Computed values

DFT (r2SCAN) run on ScTiPd3Au4 in Cm finished: D_calc = 13.50 g cm⁻³, mean nearest-neighbor separation = 2.768 angstrom, a-axis lattice constant = 9.201 angstrom, lattice parameter b = 4.000 angstrom, c-axis lattice parameter = 8.552 angstrom, β angle of the conventional unit cell = 110.3 degrees